- tetragonal ordered Cd<sub>0.5</sub>Zn<sub>0.5</sub>Se<sub>0.25</sub>Te<sub>0.75</sub> (P-4m2, #115), Bi atom occupying a Te lattice site (Bi<sub>Te</sub>) (next to 4 Cd), 1-in-12 replacement: AM05 (remark: doubtful) total magnetization of the cell 0.295 μ_B, maximum site-projected spin moment 0.079 μ_B
- monoclinic CaOF (C2/m, #12), N atom occupying an O lattice site (N<sub>O</sub>), x_N = 25%: optB86b-vdW total magnetization of the cell 1 μ_B, maximum site-projected spin moment 0.434 μ_B
- Ba3FeN3 (P63/m), S substituting for N, 1 in 12: HSE total magnetization of the cell 0.988 μ_B
- Sr2CaSbBr3 (P4/mmm), neutral Ca vacancy, 28-atom cell: r²SCAN+D4 (remark: doubtful: the moment doesn't fit the electron count, so bands are partly filled on this k-mesh) total magnetization of the cell 1.333 μ_B, maximum site-projected spin moment 0.295 μ_B
- thortveitite-type scandium disilicate, As atom occupying a Si lattice site (As<sub>Si</sub>), 1-in-8 replacement: EV93 total magnetization of the cell 1 μ_B, maximum site-projected spin moment 0.256 μ_B
- Rb2LiCoCl6 (P-3m1), neutral Cl vacancy, 30-atom cell: HSE total magnetization of the cell 9 μ_B, maximum site-projected spin moment 2.985 μ_B
- CrW₂TeO₁₂ (#1), neutral tungsten vacancy defect (5-fold site), supercell size: 32 atoms: BEEF-vdW total magnetization of the cell 6 μ_B, maximum site-projected spin moment 1.417 μ_B
- M'-type yttrium tantalate, Pb atom occupying a Ta lattice site (Pb<sub>Ta</sub>), 1-in-4 replacement: GGA-PBEsol total magnetization of the cell 1 μ_B, maximum site-projected spin moment 0.194 μ_B